DFT results

At the ωB97M-V//ωB97X-D3(BJ) level, the gas-phase dissociative electron attachment e⁻ + SbH2F → SbH2 + F⁻ (remark: not checked against measurements) shows a thermochemical threshold energy at 0 K of 0.96 eV.
According to transition-state theory on optB88-vdW//r2SCAN+rVV10, the reaction [C4H9S]* + Ru(EtCp)2 → EtCp* + [C4H9S]Ru(EtCp) (Ru(EtCp)2 = bis(ethylcyclopentadienyl)ruthenium) at a full inhibitor layer of butanethiol (bound by BuSH + OH* → C4H9S* + H2O; 3.0 per nm²) on hydroxylated m-ZrO2(-111) with 4.5 × 10¹⁴ bridging OH/cm² (1.33 nm² supercell, gas pressure 10 Pa) (remark: not checked against measurements; no saddle was found; the products lie above the transition state; with estimated vibrations) has a log10 of the reaction probability per collision (250 °C) of -28.4.
According to binary-encounter-Bethe (BEB) theory on Hartree-Fock orbitals with an ωB97M-V threshold, gaseous MgH(NEtMe) (name: (ethylmethylamido)hydridomagnesium) (remark: not checked against measurements) has an electron-impact ionization rate coefficient (Maxwellian electrons, kT = 2 eV) of 7.9e-16 m³/s, an electron-impact ionization rate coefficient (Maxwellian electrons, kT = 3 eV) of 4.5e-15 m³/s, an electron-impact ionization rate coefficient (Maxwellian electrons, kT = 5 eV) of 2.4e-14 m³/s and an electron-impact ionization rate coefficient (Maxwellian electrons, kT = 10 eV) of 1.1e-13 m³/s.
At the PBE0-D3(BJ) level, gaseous SF4 shows a dipole moment of 0.61 D, a HOMO energy of -9.93 eV, a calculated HOMO-LUMO gap of 7.87 eV, a zero-point energy of 30.8 kJ/mol, a standard entropy at 298 K of 295 J/(mol K) and a harmonic wavenumber of the strongest infrared band of 740 cm-1.
According to PBEsol, the band of the scissor of NH2 bonded to Al (2 modes per cell) at the reacting site after the step N-H* + Hf(NMe2)4 → N-Hf(NMe2)3* + HNMe2 on AlN(10-10) surface with each top-layer Al capped by one NH2 and each top-layer N by one H (0.9 nm² supercell) (remark: not checked against measurements; the product may have lower forms) has an infrared intensity (per cell, field normal to the surface) of 14 km/mol.
According to r2SCAN+rVV10, P42/nmc-phase ZrO2 whose cation sites are 6.25% Gd and whose O sites are 1.56% vacant, the vacancies compensating the dopant (lattice-matched to the polar phase's (111) plane under 0% biaxial strain, own minimum-energy orientation, cation disorder from a single Zr30Gd2O63 SQS) (remark: not checked against measurements; 4f levels left out) has a calculated band gap (counting any defect levels) of 4.5 eV.
At the r2SCAN-D4//ωB97X-D3(BJ) level, cleavage of the IrFCl–F bond in gas-phase IrF2Cl (remark: not checked against measurements) shows a bond dissociation energy at 0 K of 3.55 eV.
At the HSE06 on r2SCAN+rVV10 geometries level, magnesium- and titanium-codoped wurtzite GaN, with 12.5% and 12.5% of cation sites occupied, respectively (zero stress, single Ga36Mg6Ti6N48 SQS, lowest-energy unconstrained switching path found, 48 f.u. reversed) (remark: not checked against measurements) shows a switching barrier of 78.4 meV per formula unit.
According to r²SCAN, interstitial Ru in 4H-SiC [P63mc] (4H polytype, charge +2, atom: C with 4 Si at 1.90 to 2.00 Å and 1 Ru at 2.22 Å, 2.2 Å from the defect) has a Bader charge of C (ground state) of -2.45 e and a change in the Bader charge of C (from the perfect crystal) of 0.28 e.
At the LDA level, Hf-doped wurtzite Al0.67Sc0.33N with Hf on 6.25% of cation sites and charge-compensating vacancies on 2.08% of cation sites (σ = 0, single SQS configuration, Al28Sc16Hf3N48) shows a longitudinal sound speed along c at open circuit of 7.64 km/s.
At the transition-state theory on r2SCAN+rVV10 level, the reaction [C4H9S]* + Hf(NMe2)4 → NMe2* + [C4H9S]Hf(NMe2)3 (Hf(NMe2)4 = tetrakis(dimethylamido)hafnium) at a full inhibitor layer of butanethiol (bound by BuSH → C4H9S* + ½ H2; 5.6 per nm²), less one molecule per cell, on clean (100) surface of TiN (1.78 nm² supercell, gas pressure 10 Pa) (remark: not checked against measurements; from a constrained structure, not a true saddle; its electronic state is in doubt; the reference layer relaxed to a lower form; with estimated vibrations) shows a Arrhenius activation energy of the reaction from the adsorbed state (250 °C) of 3.08 eV, a log10 of the prefactor of the reaction from the adsorbed state in s⁻¹ (250 °C) of 7.8 and a log10 of the rate constant of the reaction from the adsorbed state in s⁻¹ (250 °C) of -21.9.
At the B3LYP-D4/C-PCM with 12 explicit outer waters level, [Ce(C2H3O2)(OH)(H2O)5]+ in water (dodecahedral, doublet, ligand bound by 2 carboxyl O; ligand, in any protonation state: acetate) shows a mean bond length from Ce to the ligand's carboxyl O of 2.646 Å, a mean bond length from Ce to hydroxide of 2.346 Å, a mean bond length from Ce to water of 2.589 Å, a number of hydrogen bonds donated to the outer waters of 9 and a number of hydrogen bonds accepted from the outer waters of 6.
According to harmonic transition-state theory on optB88-vdW//rev-vdW-DF2, the decomposition of adsorbed HCl to Cl and H adatoms over Ru/Si-terminated RuSi(110) (CsCl prototype) (remark: the same calculation in rev-vdW-DF2 missed its lab check on barriers) has a log10 of the forward rate constant in s⁻¹ (200 °C) of 12.2, a log10 of the forward rate constant in s⁻¹ (300 °C) of 12.1, a log10 of the forward rate constant in s⁻¹ (400 °C) of 12.1, a log10 of the backward rate constant in s⁻¹ (300 °C, per site at unit coverages) of 6.2 and a log10 of the reaction probability per collision from the gas (300 °C) of -0.4.
According to RPBE on rescaled r2SCAN geometries, a free-standing 0.44 nm diameter [001] nanowire of platinum silicide (PtSi) [Pnma, #62] (wire stoichiometry Pt3Si3, 6 atoms in the 1D unit cell) (remark: this method missed its lab check on elements' work functions; partly reconstructed from the ideal cut; counted from a Fermi level inside its gap) has a work function of 4.41 eV.
At the HSE06 level, a Ge-on-As substitution in gallium arsenide (GaAs) (in the q = -1 charge state) shows an on-site force constant of Ge (in any direction) of 12.8 eV/Å².
According to PBEsol, Al/Ta co-substituted Pca2₁ Hf0.5Zr0.5O2 (Al on 3.12% of cation sites, Ta on 3.12% of cation sites) (cell relaxed to zero stress, single Hf15Zr15AlTaO64 SQS, all units switched together through Pbcm, oxygen penetrating the cation planes) (remark: the same calculation in r2SCAN+rVV10 missed its lab check; real films switch at far lower fields) has an intrinsic coercive field from the path's steepest slope (forward) of 14.7 MV/cm and an intrinsic coercive field from the path's steepest slope (backward) of 14.5 MV/cm.